VASP (PBE+U) run on MgO/NiO/MgO/Au(100) slab strained 2% in tension finished: surface work function = 3.53 eV, E_ord = 52.1 meV, interfacial work of separation = 0.411 J m⁻²
PBE+U run on Pd(100)|MgO|NiO|MgO at +1% strain finished: surface work function = 3.40 eV, E_ord = 96.0 meV, interfacial work of separation = 0.723 J m⁻²